DFT results

With rev-vdW-DF2, we obtain for SiH4 on Si-terminated NiSi2(111) with a preadsorbed PF3 density of 1.7 × 10¹⁴ cm⁻² (lateral cell area: 1.15 nm²) (remark: this method missed its lab check on clean surfaces) an adsorption energy (negative values indicate binding) of -0.24 eV and a change in adsorption energy relative to the clean surface (positive = weaker binding) of -0.03 eV. With r2SCAN on HSE06 geometries, we obtain for the carbon–scandium complex (C_O–Sc_Hf) in monoclinic HfO2 (P21/c, No. 14) (charge +1, spin 1, on the O site with 3 Hf at a mean 2.08 Å, about C1 symmetry, nucleus: O with 1 C at 1.32 Å, 1 Sc at 2.19 Å and 2 Hf at 2.32 to 2.76 Å, 1.32 Å from the atom with the most spin) (remark: the ground state is unsure) a ¹⁷O quadrupole coupling constant of -6.22 MHz and a local spin population from Voronoi analysis of 0.261 electrons. With DFT-PBEsol, we obtain for wurtzite-type GaN with beryllium substituted on 16.7% and hafnium on 16.7% of the cation sites (σ = 0, monodomain, single SQS configuration, Ga32Be8Hf8N48) (remark: not checked against measurements) a piezoelectric modulus e33 of 1.96 C/m2, a piezoelectric modulus e31 of -0.55 C/m2, a piezoelectric modulus e15 of -0.21 C/m2 and a piezoelectric stress constant e31,f of a clamped thin film of -1.42 C/m2. Calculations on the recoil ejection of O from the surface of Ir(111), with a quarter layer of O in fcc hollows (2×2) (O knocked outward at 0° to the surface normal, no atom higher, 3 O-Ir bonds to the substrate, 1.02 nm² supercell at 0 K) with RPBE on r2SCAN geometries (remark: the same calculation in r2SCAN missed its lab check on differences between elements' cohesive energies) yield an unrelaxed removal energy of neutral O (all atoms fixed) of 4.39 eV. Calculations on Re_i diffusion in CoSi2 (Fm-3m, No. 225) with optB86b-vdW on r2SCAN geometries (remark: not checked against measurements) yield a migration barrier in all three dimensions of 2.87 eV and a formation energy of the highest transition state for Re migration, referenced to bulk Re of 3.51 eV. With rev-vdW-DF2 on r2SCAN+rVV10 geometries, we obtain for one H2O molecule on free-standing graphene with a six-atom hole (one ring) (dissociated and chemisorbed) (remark: one such state, which may not be the lowest) a largest antiparallel local magnetic moment (magnitude, within the PAW sphere) of 0.52 Bohr magnetons and a largest magnitude among the atomic moments, PAW sphere of 0.52 Bohr magnetons. With r2SCAN-D4/SMD//B3LYP-D4, we obtain for rupture of the silicon–carbon bond of the low-k organosilicate model compound Si(OH)3-CH3 by HF in an aqueous medium (microsolvated by 2 extra waters, 1 mol/L etchant, associative route) (remark: this method missed its lab check; the change with temperature is unreliable) a common logarithm of the transition-state theory (TST) rate per bond per second in 1 molar etchant at 80 °C of -10.9. Calculations on the band of the wag of CH2 bonded to C and N (the higher in wavenumber of 2 such; one mode per cell) at the reacting site after the step O-H* + SiMe3(NEt2) → O-SiMe2(NEt2)* + CH4 on (101) surface of α-cristobalite SiO2 with 4.9 Q³ silanols/nm² (A_cell = 1.6 nm²) with r2SCAN+rVV10 (remark: not checked against measurements; the product may have lower forms) yield an infrared band strength per cell for out-of-plane polarisation of 0.9 km/mol. Calculations on the recoil ejection of Si from the surface of 4H-SiC(000-1) with one H on each top C atom (PKA: Si with 4 Si–C bonds to the surface, depth from topmost atom: 1.70 Å, direction: outward normal, cell: 0.98 nm², temperature: 0 K) with DFT-r2SCAN (remark: Bader's method divides the host's own bonds unreliably) yield a q(Si) of the kicked atom (Bader partitioning, before recoil) of 2.74 e and an average Bader charge on the bonded C neighbours prior to recoil of -2.25 e. Calculations on the carbon–hafnium complex (C_Al–Hf_Al) in alpha-Al2O3 (R-3c, No. 167) (charge +1, spin 1/2, about C3 symmetry, nucleus: Al with 6 O at 1.84 to 1.96 Å, 2.95 Å from the atom with the most spin, mean of 3 alike) with PBEsol on HSE06 geometries (remark: this charge is never the stable one) yield a ²⁷Al CQ of 5.31 MHz and a local spin population from Voronoi analysis of 0.004 electrons. Calculations on P_i diffusion in TaN (P-6m2, No. 187) (stable site: P in place of N, N pushed out, fastest path inside the (001) plane, 1 bar partial pressure of both PH3 and H2, dilute, no compound forming) with r2SCAN + harmonic transition-state theory (remark: not checked against measurements; the small cell strains the interstitial, raising its energy; the small cell strains the saddle, raising its energy; a lower path may have been missed) yield a log10 permeability in atoms/(m·s) at 100 °C of -126.4, a log10 permeability in atoms/(m·s) at 400 °C of -59.7 and a log10 permeability in atoms/(m·s) at 800 °C of -28.7. With LAK on r2SCAN geometries, we obtain for a Ga atom (bonded to 4 O; 3.83 Å from the defect) at interstitial H (charge +1; as a hydroxyl; nearest metals Zn at 2.3 Å, Ga at 2.5 Å, Ga at 2.6 Å, In at 2.6 Å and In at 2.9 Å) in amorphous indium gallium zinc oxide with an atomic ratio of In:Ga:Zn = 2:1:3 (remark: such values missed their lab check; a learned potential made the glass) a ⁷¹Ga NMR quadrupolar coupling parameter C_Q of -22.2 MHz.